DFT results

When N_O–N_O in ordered Hf0.5Zr0.5O2 [Pc, monoclinic] (polar orthorhombic phase, Hf and Zr in alternate (001) planes, charge +1, spin 1/2, on the O site with 1 Hf and 2 Zr at a mean 2.11 Å and the O site with 1 Hf and 2 Zr at a mean 2.11 Å, about C1 symmetry, nucleus: Zr with 5 O at 2.05 to 2.22 Å and 2 N at 2.06 to 2.20 Å, 2.06 Å from the atom with the most spin) is calculated with HSE (remark: the isotropic part is numerically unsure by about 3 MHz; the isotropic part lacks core polarization), the isotropic ⁹¹Zr HFCC is 8.11 MHz.